Calculated properties

compound  space group  method  result
SbO2  C2  G₀W₀@r²SCAN (with r²SCAN's spin-orbit coupling added)  theoretical least direct gap by G0W0 with spin-orbit coupling 2.32 eV; theoretical excess of the least direct gap over the band gap by G0W0 with spin-orbit coupling 0.56 eV
orthorhombic AsS₃Sb  Pnma  G₀W₀@r²SCAN (with r²SCAN's spin-orbit coupling added)  theoretical least direct gap by G0W0 with spin-orbit coupling 2.07 eV; theoretical excess of the least direct gap over the band gap by G0W0 with spin-orbit coupling 0.15 eV
BiO2  C2/c  G₀W₀@r²SCAN (with r²SCAN's spin-orbit coupling added)  theoretical least direct gap by G0W0 with spin-orbit coupling 2.62 eV; theoretical excess of the least direct gap over the band gap by G0W0 with spin-orbit coupling 0.10 eV
SbC2N2F5  Cmcm  G₀W₀@r²SCAN (with r²SCAN's spin-orbit coupling added)  theoretical least direct gap by G0W0 with spin-orbit coupling 9.56 eV; theoretical excess of the least direct gap over the band gap by G0W0 with spin-orbit coupling 0.01 eV
Ga4Al2Te3S3  Cm  G₀W₀@r²SCAN (with r²SCAN's spin-orbit coupling added)  theoretical least direct gap by G0W0 with spin-orbit coupling 2.33 eV; theoretical excess of the least direct gap over the band gap by G0W0 with spin-orbit coupling 0.06 eV
monoclinic Li₂O₃Si  C2/m  G₀W₀@r²SCAN  theoretical least direct gap by G0W0 with spin-orbit coupling 10.91 eV; theoretical excess of the least direct gap over the band gap by G0W0 with spin-orbit coupling 0.32 eV
Li(CF4)3(PF6)  P-1  G₀W₀@r²SCAN  theoretical least direct gap by G0W0 with spin-orbit coupling 14.00 eV; theoretical excess of the least direct gap over the band gap by G0W0 with spin-orbit coupling 0.00 eV
monoclinic Al₅Be₂GaN₁₀Si₂  P2₁  G₀W₀@r²SCAN (with r²SCAN's spin-orbit coupling added)  theoretical least direct gap by G0W0 with spin-orbit coupling 6.65 eV
rhombohedral Rb₂SbScSe₄  R3̄m  G₀W₀@r²SCAN (with r²SCAN's spin-orbit coupling added)  theoretical least direct gap by G0W0 with spin-orbit coupling 2.19 eV; theoretical excess of the least direct gap over the band gap by G0W0 with spin-orbit coupling 0.52 eV
Sc3Al5O12  Ia-3d  G₀W₀@r²SCAN  theoretical least direct gap by G0W0 with spin-orbit coupling 7.08 eV; theoretical excess of the least direct gap over the band gap by G0W0 with spin-orbit coupling 0.04 eV
triclinic AgF₈Sb  P1̄  G₀W₀@r²SCAN (with r²SCAN's spin-orbit coupling added)  theoretical least direct gap by G0W0 with spin-orbit coupling 4.33 eV; theoretical excess of the least direct gap over the band gap by G0W0 with spin-orbit coupling 0.00 eV
rhombohedral AlBiO₃  R3c  G₀W₀@r²SCAN (with r²SCAN's spin-orbit coupling added)  theoretical least direct gap by G0W0 with spin-orbit coupling 4.02 eV; theoretical excess of the least direct gap over the band gap by G0W0 with spin-orbit coupling 0.06 eV